{"formula": "VMo2", "sg": "C2/m", "xc": "r2SCAN", "E_form [eV atom⁻¹]": -0.12}
{"formula": "dimolybdenum pentoxide (Mo2O5)", "sg": "C2/m", "xc": "r2SCAN+U", "calculated lowest direct bandgap [eV]": 1.61}
{"formula": "LaMgTiN3", "sg": "Cmcm", "xc": "r2SCAN", "E_form [eV atom⁻¹]": -1.19}
{"formula": "GdBrF", "sg": "P63mc", "case": "(10-12) slab", "xc": "r2SCAN+rVV10", "remark": "perhaps lowered by a distortion", "surface formation energy [J/m²]": 0.39}
{"formula": "Pd3Si", "sg": "Pnma", "xc": "r2SCAN", "shear modulus [GPa]": 48, "E [GPa]": 132}
{"formula": "FeNi2Bi", "sg": "C2/m", "xc": "r2SCAN+rVV10", "E_form [eV atom⁻¹]": -0.04}
{"formula": "Fe3ReO8", "sg": "P1", "xc": "HSE06", "calculated lowest direct bandgap [eV]": 2.74, "volumetric mass density [g/cm3]": 4.00, "energy relative to competing phases [meV per atom]": 112}
{"formula": "Sr2Ga3Si4", "sg": "C2/m", "xc": "r2SCAN", "volumetric mass density [g/cm3]": 4.04, "energy relative to competing phases [meV per atom]": 82, "E_coh per atom [eV atom⁻¹]": 3.74, "electronic density of states at the Fermi level N(EF) [per eV per atom]": 0.16}
{"formula": "Sc24Ru12Cd5Zn7", "sg": "P4mm", "xc": "r2SCAN+rVV10", "bulk elastic modulus [GPa]": 110}
{"formula": "MgBe3TiB3P3O18", "sg": "P-6c2", "xc": "r2SCAN, at 300 K with vibrations", "r2SCAN volume at 300 K including vibrational effects [Å³ per atom]": 10.56}
{"formula": "Ti3B", "sg": "Cmcm", "xc": "r2SCAN", "volumetric mass density [g/cm3]": 4.53, "E_coh per atom [eV atom⁻¹]": 5.41, "electronic density of states at the Fermi level N(EF) [per eV per atom]": 0.621}
{"formula": "Li2CaPaF8", "sg": "I-4", "xc": "r2SCAN+rVV10", "shear modulus [GPa]": 28, "E [GPa]": 74}
{"formula": "Ag2ZrGa", "sg": "Pmm2", "xc": "r2SCAN", "volumetric mass density [g/cm3]": 8.52, "energy relative to competing phases [meV per atom]": 125, "E_coh per atom [eV atom⁻¹]": 3.80, "electronic density of states at the Fermi level N(EF) [per eV per atom]": 0.49}
{"formula": "copper divanadate (Cu2V2O7)", "sg": "Fdd2", "xc": "HSE06", "calculated lowest direct bandgap [eV]": 3.51}
{"formula": "CaIn2Te4", "sg": "P4/nbm", "xc": "HSE06", "calculated lowest direct bandgap [eV]": 1.32}
{"formula": "vanadium(II) oxide (VO)", "sg": "Pmmn", "xc": "r2SCAN+DMFT at 600 K, paramagnetic", "max. local √⟨m_z²⟩ (DMFT) [μB]": 2.92, "DMFT long-time local moment along one axis in the paramagnetic state, maximum over sites [μB]": 2.80, "DMFT spectral gap in the paramagnetic state [eV]": 2.2}
{"formula": "SrCuZnF7", "sg": "P-1", "xc": "r2SCAN", "net spin moment [Bohr magnetons per atom]": 0.00}
{"formula": "ZnHfMoO6", "sg": "P-1", "xc": "r2SCAN", "net spin moment [Bohr magnetons per atom]": 0.00}
{"formula": "Mn3IrSn", "sg": "P213", "xc": "r2SCAN", "volumetric mass density [g/cm3]": 9.56, "energy relative to competing phases [meV per atom]": 98, "E_coh per atom [eV atom⁻¹]": 4.21, "electronic density of states at the Fermi level N(EF) [per eV per atom]": 0.39}
{"formula": "Co2TiSi", "sg": "P63/mmc", "xc": "r2SCAN", "largest local moment [μB]": 1.03, "μ_0M_s [T]": 0.00, "absolute value of the spin polarization at EF [%]": 0.00, "energy advantage of parallel spin alignment over the best alternative arrangement [meV per magnetic atom]": -14, "observed": "Co2TiSi (phase not stated): saturation moment per atom = 0.49 μB (at 4.2 or 5 K)"}
{"formula": "Be4As2S", "sg": "I-4m2", "case": "(100) slab", "xc": "r2SCAN+rVV10", "surface formation energy [J/m²]": 0.79}
{"formula": "MnFeGa2Rh4O12", "sg": "Pmm2", "xc": "r2SCAN+U", "largest local moment [μB]": 3.68, "μ_0M_s [T]": 0.05}
{"formula": "SrMgAsF", "sg": "P4/nmm", "xc": "HSE06", "calculated band gap [eV]": 2.15}
{"formula": "Ti3WN4", "sg": "Pm-3m", "xc": "r2SCAN", "shear modulus [GPa]": 172, "E [GPa]": 438}